Compound & Space group & Case & Theory & Result \\
\hline
LaMn2Si2 & I4/mmm & (101) surface, 7.5 Å film & DFT (PBE) & avg. NN distance r_NN 2.475 Å; slab thickness between the outermost nuclei 6.212 Å; shortest interatomic distance d_min 2.300 Å \\
Al4Se3S & P3m1 & neutral Se vacancy (site 1 of 3), 32-atom cell, from the pure elements & PBE+D3(BJ) & formation energy E_f 3.23 eV \\
FeNiB & Ima2 & neutral Ni(Fe), 24-atom supercell, referenced to the pure elements & MACE-MPA-0 (machine-learned potential) & formation energy E_f -0.02 eV \\
HfSiO4 & Cmmm & (010) face, 13.1-Å-thick slab & DFT (PBE) & E_vac − E_CBM 5.45 eV \\